First-principles data

Compound, Method, Computed band gap [eV], observed
cubic zirconia, HSE06@PBE, 5.43, "band gap = 5.8 eV (cubic fluorite, indirect)"